2H-WSe<sub>2</sub> in P6<sub>3</sub>/mmc, point defect Ti<sub>W</sub>, 2H polytype, at the measured lattice, charge -2, atom: Se with 1 Ti at 2.52 Å and 2 W at 2.53 Å, 2.5 Å from the defect | PBEsol ΔSCF on r2SCAN geometries (remark: such values missed their lab check, which had only other elements) | Se 3d binding energy shift with respect to the pristine bulk -1.18 eV